- gaseous Si(O)H2, name: dihydridooxosilicon: B2GP-PLYP-D3(BJ)//ωB97X-D3(BJ) (remark: the ion is at best metastable) adiabatic ionization potential 10.54 eV
- gaseous BuPO3H2, name: butylphosphonic acid: r²SCAN-D4//ωB97X-D3(BJ) (remark: not checked against measurements) adiabatic ionization energy (AIE) including structural rearrangement of the cation 8.32 eV
- gaseous CHF2CF2O: ωB97M-V//ωB97X-D3(BJ) (remark: not checked against measurements) adiabatic ionization energy (AIE) including structural rearrangement of the cation 7.36 eV
- gaseous ZrBr, name: zirconium monobromide: CCSD(T)//ωB97X-D3(BJ) (remark: not checked against measurements; a ground state's spin is unsure) adiabatic ionization potential 6.45 eV, electron affinity at the fixed neutral geometry 1.29 eV, adiabatic electron affinity 1.35 eV
- gaseous In(NMe2)2, name: bis(dimethylamido)indium: ωB97M-V//ωB97X-D3(BJ) (remark: not checked against measurements; a ground state's spin is unsure) adiabatic ionization potential 6.37 eV
- gaseous SnCl4(PH3), name: tetrachloro(phosphine)tin: B2GP-PLYP-D3(BJ)//ωB97X-D3(BJ) (remark: not checked against measurements; DFT may falsely share the charge between the ion's pieces) adiabatic ionisation energy (cation relaxes to weakly associated fragments) 9.19 eV
- gaseous Al(NMe2), name: (dimethylamido)aluminium: PBE0-D3(BJ)//ωB97X-D3(BJ) (remark: not checked against measurements) adiabatic ionization potential 7.70 eV
- gaseous GaCl2(thf), name: dichloro(tetrahydrofuran)gallium: ωB97M-V//ωB97X-D3(BJ) (remark: not checked against measurements) adiabatic ionization potential 6.31 eV
- gaseous BCl2(NMe2), name: dichloro(dimethylamino)borane: PBE0-D3(BJ)//ωB97X-D3(BJ) (remark: not checked against measurements) adiabatic ionization potential 8.97 eV
- gaseous SiHClI, name: chloroiodosilyl radical: CCSD(T)//ωB97X-D3(BJ) adiabatic ionization potential 7.53 eV
- gaseous Co(NMe2)2, name: bis(dimethylamido)cobalt: r²SCAN-D4//ωB97X-D3(BJ) (remark: not checked against measurements; a ground state's spin is unsure) adiabatic ionization potential 6.33 eV
- gaseous BMe(NH2)2, name: diamino(methyl)borane: ωB97M-V//ωB97X-D3(BJ) (remark: not checked against measurements) adiabatic ionization potential 9.11 eV